Calculated properties

Compound & Case & Method & Remark & Result \\
\hline
amorphous indium gallium oxide with an atomic In:Ga ratio of 1:5 & O atom (bonded to 3 Ga; 2.95 Å from the defect) at an O vacancy with two H 4.2 and 7.2 Å away (charge +2; as one H on metal and a hydroxyl; the missing O was bonded to 3 Ga; the metals nearest to the vacant site are Ga at 1.9 Å, Ga at 2.2 Å, Ga at 2.3 Å, Ga at 3.0 Å and Ga at 3.0 Å) & r²SCAN & not checked against measurements; a learned potential made the glass; without the cell's charged background, about 0.2 eV higher per unit of positive charge; with the core hole its sign may differ & O 1s BE shift (initial state only) vs. mean O BE of the defect-free film 0.16 eV; defect-induced initial-state shift in the O 1s binding energy of the same atom -0.20 eV \\
amorphous gallium zinc oxide with an atomic Ga:Zn ratio of 1:5 & O atom (bonded to 1 Ga and 3 Zn; 3.05 Å from the defect) at an O vacancy (charge +2; the missing O was bonded to 1 Ga and 2 Zn; nearest metals Zn at 2.0 Å, Zn at 2.7 Å, Ga at 2.7 Å, Zn at 2.8 Å and Zn at 3.0 Å) & r²SCAN & not checked against measurements; a learned potential made the glass; includes a lasting rearrangement of the glass; without the cell's charged background, about 0.2 eV higher per unit of positive charge; with the core hole its sign may differ & O 1s BE shift (initial state only) vs. mean O BE of the defect-free film 0.12 eV; defect-induced initial-state shift in the O 1s binding energy of the same atom 0.26 eV \\
a-In–Ga–Zn–O with cation ratio In:Ga:Zn = 3:2:1 & O atom (of a hydroxyl; neighbours Zn at 2.03 Å (which has 4 O), In at 2.23 Å (5 O), In at 2.24 Å (6 O); H at 0.969 Å; 0.97 Å from the defect) at interstitial H (charge +1; as a hydroxyl; nearest metals Zn at 2.3 Å, In at 2.4 Å, In at 2.6 Å, In at 2.7 Å and In at 3.5 Å) & r²SCAN & not checked against measurements; a learned potential made the glass; without the cell's charged background, about 0.2 eV higher per unit of positive charge; with the core hole its sign may differ & O 1s BE shift (initial state only) vs. mean O BE of the defect-free film 0.88 eV; defect-induced initial-state shift in the O 1s binding energy of the same atom 1.68 eV \\
a-In–Ga–Zn–O with cation ratio In:Ga:Zn = 1:1:2 & O atom (neighbours Zn at 1.89 Å (which has 4 O), In at 2.12 Å (6 O), In at 2.13 Å (6 O)), defect-free, melt-quenched sample 8 & r²SCAN & not checked against measurements; a learned potential made the glass & O 1s BE shift (initial state only) vs. mean O BE of the defect-free film -0.94 eV \\
amorphous In-Zn oxide (In:Zn = 5:1) & O atom (bonded to 3 In and 1 Zn; 3.69 Å from the defect) at interstitial H (charge +1; as a hydroxyl; nearest metals Zn at 2.4 Å, In at 2.6 Å, In at 2.7 Å, In at 3.0 Å and In at 3.1 Å) & r²SCAN & not checked against measurements; a learned potential made the glass; without the cell's charged background, about 0.2 eV higher per unit of positive charge; with the core hole its sign may differ & O 1s BE shift (initial state only) vs. mean O BE of the defect-free film -0.02 eV; defect-induced initial-state shift in the O 1s binding energy of the same atom 0.14 eV \\
amorphous gallium zinc oxide with an atomic Ga:Zn ratio of 1:1 & O atom (bonded to 1 Ga and 2 Zn; to 1 Ga and 3 Zn without the defect; 2.77 Å from the defect) at an O vacancy holding one H (charge +1; as H on metal; the missing O was bonded to 1 Ga and 3 Zn; nearest metals Zn at 1.7 Å, Zn at 2.0 Å, Ga at 2.1 Å, Zn at 2.9 Å and Ga at 3.4 Å) & r²SCAN & not checked against measurements; a learned potential made the glass; without the cell's charged background, about 0.2 eV higher per unit of positive charge; with the core hole its sign may differ & O 1s BE shift (initial state only) vs. mean O BE of the defect-free film 0.35 eV; defect-induced initial-state shift in the O 1s binding energy of the same atom 0.12 eV \\
a-In–Ga–Zn–O with cation ratio In:Ga:Zn = 2:3:1 & O atom (neighbours Ga at 1.99 Å (which has 5 O), Ga at 2.04 Å (5 O), In at 2.13 Å (4 O), In at 2.20 Å (6 O); 2.48 Å from the defect) at interstitial H (charge -1; as H on metal; nearest metals Ga at 1.7 Å, In at 1.9 Å, Ga at 2.8 Å, Ga at 3.0 Å and Ga at 3.0 Å) & r²SCAN & not checked against measurements; a learned potential made the glass; usually not the lowest form at this charge; without the cell's charged background, about 0.2 eV higher per unit of positive charge; with the core hole its sign may differ & O 1s BE shift (initial state only) vs. mean O BE of the defect-free film -0.04 eV; defect-induced initial-state shift in the O 1s binding energy of the same atom -0.50 eV \\
a-In–Ga–Zn–O with cation ratio In:Ga:Zn = 2:1:3 & O atom (bonded to 1 In and 4 Zn; 3.10 Å from the defect) at an O vacancy (charge 0; the missing O was bonded to 2 In and 1 Zn; nearest metals In at 2.0 Å, Zn at 2.3 Å, In at 2.6 Å, Zn at 2.6 Å and In at 3.0 Å) & r²SCAN & not checked against measurements; a learned potential made the glass; it may ionize in a larger cell; with the core hole its sign may differ & O 1s BE shift (initial state only) vs. mean O BE of the defect-free film 1.01 eV; defect-induced initial-state shift in the O 1s binding energy of the same atom 0.24 eV \\
a-In–Ga–Zn–O with cation ratio In:Ga:Zn = 1:2:1 & O atom (bonded to 2 In and 2 Ga; 3.53 Å from the defect) at an O vacancy (charge 0; the missing O was bonded to 1 In and 3 Ga; nearest metals Ga at 1.4 Å, In at 2.0 Å, Ga at 2.3 Å, Ga at 2.6 Å and Ga at 3.5 Å) & r²SCAN & not checked against measurements; a learned potential made the glass; with the core hole its sign may differ & O 1s BE shift (initial state only) vs. mean O BE of the defect-free film -0.41 eV; defect-induced initial-state shift in the O 1s binding energy of the same atom 0.01 eV \\
a-In–Ga–Zn–O with cation ratio In:Ga:Zn = 3:1:2 & O atom (bonded to 2 In and 2 Ga; 3.44 Å from the defect) at an O vacancy with one H 2.0 Å away (charge -1; as H on metal; the missing O was bonded to 3 In; the metals nearest to the vacant site are In at 1.7 Å, In at 1.7 Å, In at 2.2 Å, Ga at 3.6 Å and Ga at 3.6 Å) & r²SCAN & not checked against measurements; a learned potential made the glass; metals trap two of the electrons, and in HSE06 such forms are almost never as stable as charge +1; without the cell's charged background, about 0.2 eV higher per unit of positive charge; with the core hole its sign may differ & O 1s BE shift (initial state only) vs. mean O BE of the defect-free film 0.77 eV; defect-induced initial-state shift in the O 1s binding energy of the same atom 0.16 eV \\
amorphous indium gallium oxide with an atomic In:Ga ratio of 1:1 & O atom (bonded to 3 In and 1 Ga; 3.65 Å from the defect) at an O vacancy (charge 0; the missing O was bonded to 2 In and 2 Ga; nearest metals Ga at 1.3 Å, In at 1.9 Å, In at 2.2 Å, Ga at 2.6 Å and Ga at 3.6 Å) & r²SCAN & not checked against measurements; a learned potential made the glass; with the core hole its sign may differ & O 1s BE shift (initial state only) vs. mean O BE of the defect-free film 0.23 eV; defect-induced initial-state shift in the O 1s binding energy of the same atom -0.09 eV \\
amorphous indium zinc oxide with an atomic In:Zn ratio of 2:1 & O atom (bonded to 2 In and 2 Zn; 2.90 Å from the defect) at interstitial H (charge -1; as H on metal; nearest metals Zn at 1.7 Å, In at 2.1 Å, In at 3.0 Å, Zn at 3.3 Å and In at 3.9 Å) & r²SCAN & not checked against measurements; a learned potential made the glass; usually not the lowest form at this charge; without the cell's charged background, about 0.2 eV higher per unit of positive charge; with the core hole its sign may differ & O 1s BE shift (initial state only) vs. mean O BE of the defect-free film -0.09 eV; defect-induced initial-state shift in the O 1s binding energy of the same atom 0.07 eV \\
a-In–Ga–Zn–O with cation ratio In:Ga:Zn = 5:1:6 & O atom (bonded to 2 In and 1 Ga; 3.90 Å from the defect) at interstitial H (charge -1; as H on metal; nearest metals In at 1.8 Å, Ga at 2.2 Å, Zn at 2.6 Å, Zn at 2.7 Å and Ga at 2.9 Å) & r²SCAN & not checked against measurements; a learned potential made the glass; usually not the lowest form at this charge; without the cell's charged background, about 0.2 eV higher per unit of positive charge; with the core hole its sign may differ & O 1s BE shift (initial state only) vs. mean O BE of the defect-free film 0.22 eV; defect-induced initial-state shift in the O 1s binding energy of the same atom -0.07 eV \\
amorphous In-Zn oxide (In:Zn = 1:2) & O atom (bonded to 1 In and 3 Zn; 4.00 Å from the defect) at interstitial H (charge -1; as a hydroxyl; nearest metals In at 2.4 Å, Zn at 2.5 Å, Zn at 2.5 Å, In at 2.6 Å and Zn at 3.4 Å) & r²SCAN & not checked against measurements; a learned potential made the glass; it may ionize in a larger cell; metals trap two of the electrons, and in HSE06 such forms are almost never as stable as charge +1; without the cell's charged background, about 0.2 eV higher per unit of positive charge; with the core hole its sign may differ & O 1s BE shift (initial state only) vs. mean O BE of the defect-free film 0.54 eV; defect-induced initial-state shift in the O 1s binding energy of the same atom 0.08 eV \\
amorphous gallium zinc oxide with an atomic Ga:Zn ratio of 2:1 & O atom (bonded to 2 Ga and 2 Zn; to 1 Ga and 2 Zn without the defect; 2.75 Å from the defect) at interstitial H (charge -1; as H on metal; nearest metals Ga at 1.6 Å, Zn at 1.8 Å, Ga at 3.0 Å, Ga at 3.1 Å and Ga at 3.2 Å) & r²SCAN & not checked against measurements; a learned potential made the glass; usually not the lowest form at this charge; includes a lasting rearrangement of the glass; without the cell's charged background, about 0.2 eV higher per unit of positive charge; with the core hole its sign may differ & O 1s BE shift (initial state only) vs. mean O BE of the defect-free film -0.59 eV; defect-induced initial-state shift in the O 1s binding energy of the same atom -0.11 eV \\
a-In–Ga–Zn–O with cation ratio In:Ga:Zn = 10:1:1 & O atom (bonded to 2 In and 1 Ga; 2.83 Å from the defect) at an O vacancy holding one H (charge +1; as H on metal; the missing O was bonded to 3 In and 1 Ga; nearest metals Ga at 1.9 Å, In at 2.3 Å, In at 2.5 Å, In at 2.8 Å and In at 3.5 Å) & r²SCAN & not checked against measurements; a learned potential made the glass; without the cell's charged background, about 0.2 eV higher per unit of positive charge; with the core hole its sign may differ & O 1s BE shift (initial state only) vs. mean O BE of the defect-free film 0.09 eV; defect-induced initial-state shift in the O 1s binding energy of the same atom 0.06 eV \\
a-In–Ga–Zn–O with cation ratio In:Ga:Zn = 1:4:1 & O atom (bonded to 1 In, 2 Ga and 1 Zn; 3.38 Å from the defect) at interstitial H (charge +1; as a hydroxyl; nearest metals Zn at 2.4 Å, Ga at 2.5 Å, Ga at 2.5 Å, In at 2.7 Å and In at 2.8 Å) & r²SCAN & not checked against measurements; a learned potential made the glass; without the cell's charged background, about 0.2 eV higher per unit of positive charge; with the core hole its sign may differ & O 1s BE shift (initial state only) vs. mean O BE of the defect-free film 0.36 eV; defect-induced initial-state shift in the O 1s binding energy of the same atom 0.13 eV \\
amorphous indium gallium oxide with an atomic In:Ga ratio of 2:1 & O atom (bonded to 3 In; 2.72 Å from the defect) at interstitial H (charge +1; as a hydroxyl; nearest metals Ga at 2.4 Å, In at 2.6 Å, Ga at 2.7 Å, In at 2.7 Å and Ga at 2.8 Å) & r²SCAN & not checked against measurements; a learned potential made the glass; without the cell's charged background, about 0.2 eV higher per unit of positive charge; with the core hole its sign may differ & O 1s BE shift (initial state only) vs. mean O BE of the defect-free film 0.06 eV; defect-induced initial-state shift in the O 1s binding energy of the same atom 0.17 eV \\
a-In–Ga–Zn–O with cation ratio In:Ga:Zn = 1:3:6 & O atom (bonded to 1 In, 1 Ga and 2 Zn; 3.89 Å from the defect) at an O vacancy with one H 3.6 Å away (charge -1; as H on metal; the missing O was bonded to 4 Zn; the metals nearest to the vacant site are Zn at 1.6 Å, In at 1.6 Å, Zn at 1.9 Å, Zn at 3.3 Å and Zn at 3.5 Å) & r²SCAN & not checked against measurements; a learned potential made the glass; metals trap two of the electrons, and in HSE06 such forms are almost never as stable as charge +1; without the cell's charged background, about 0.2 eV higher per unit of positive charge; with the core hole its sign may differ & O 1s BE shift (initial state only) vs. mean O BE of the defect-free film 0.11 eV; defect-induced initial-state shift in the O 1s binding energy of the same atom -0.19 eV \\
amorphous indium zinc oxide with an atomic In:Zn ratio of 1:3 & O atom (bonded to 1 In and 3 Zn; 3.73 Å from the defect) at an O vacancy with one H 3.4 Å away (charge -1; as H on metal; the missing O was bonded to 4 Zn; the metals nearest to the vacant site are In at 1.8 Å, Zn at 1.9 Å, Zn at 1.9 Å, Zn at 2.7 Å and Zn at 3.1 Å) & r²SCAN & not checked against measurements; a learned potential made the glass; it may ionize in a larger cell; metals trap two of the electrons, and in HSE06 such forms are almost never as stable as charge +1; without the cell's charged background, about 0.2 eV higher per unit of positive charge; with the core hole its sign may differ & O 1s BE shift (initial state only) vs. mean O BE of the defect-free film -0.26 eV; defect-induced initial-state shift in the O 1s binding energy of the same atom -0.13 eV \\
amorphous In-Ga oxide (In:Ga = 3:1) & O atom (bonded to 4 In; 2.59 Å from the defect) at interstitial H (charge -1; as H on metal; nearest metals In at 1.9 Å, In at 2.0 Å, Ga at 2.7 Å, In at 3.2 Å and In at 3.2 Å) & r²SCAN & not checked against measurements; a learned potential made the glass; usually not the lowest form at this charge; includes a lasting rearrangement of the glass; without the cell's charged background, about 0.2 eV higher per unit of positive charge; with the core hole its sign may differ & O 1s BE shift (initial state only) vs. mean O BE of the defect-free film 0.14 eV; defect-induced initial-state shift in the O 1s binding energy of the same atom 0.10 eV \\
a-In–Ga–Zn–O with cation ratio In:Ga:Zn = 3:1:1 & O atom (bonded to 2 In, 1 Ga and 1 Zn; 3.19 Å from the defect) at interstitial H (charge -1; as H on metal; nearest metals In at 1.8 Å, In at 2.0 Å, Ga at 3.2 Å, Zn at 3.3 Å and Ga at 3.5 Å) & r²SCAN & not checked against measurements; a learned potential made the glass; usually not the lowest form at this charge; without the cell's charged background, about 0.2 eV higher per unit of positive charge; with the core hole its sign may differ & O 1s BE shift (initial state only) vs. mean O BE of the defect-free film -0.40 eV; defect-induced initial-state shift in the O 1s binding energy of the same atom -0.02 eV \\
amorphous Ga-Zn oxide (Ga:Zn = 5:1) & O atom (bonded to 3 Ga; 2.63 Å from the defect) at interstitial H (charge +1; as a hydroxyl; nearest metals Ga at 2.4 Å, Ga at 2.4 Å, Ga at 2.8 Å, Ga at 3.0 Å and Ga at 3.1 Å) & r²SCAN & not checked against measurements; a learned potential made the glass; without the cell's charged background, about 0.2 eV higher per unit of positive charge; with the core hole its sign may differ & O 1s BE shift (initial state only) vs. mean O BE of the defect-free film -0.03 eV; defect-induced initial-state shift in the O 1s binding energy of the same atom 0.05 eV \\
a-In–Ga–Zn–O with cation ratio In:Ga:Zn = 5:1:3 & O atom (bonded to 1 In, 1 Ga and 2 Zn; 2.81 Å from the defect) at an O vacancy holding one H (charge -1; as H on metal; the missing O was bonded to 2 In, 1 Ga and 1 Zn; nearest metals Ga at 1.8 Å, In at 2.1 Å, In at 2.2 Å, Zn at 2.2 Å and In at 3.5 Å) & r²SCAN & not checked against measurements; a learned potential made the glass; it may ionize in a larger cell; metals trap two of the electrons, and in HSE06 such forms are almost never as stable as charge +1; without the cell's charged background, about 0.2 eV higher per unit of positive charge; with the core hole its sign may differ & O 1s BE shift (initial state only) vs. mean O BE of the defect-free film 0.38 eV; defect-induced initial-state shift in the O 1s binding energy of the same atom -0.07 eV \\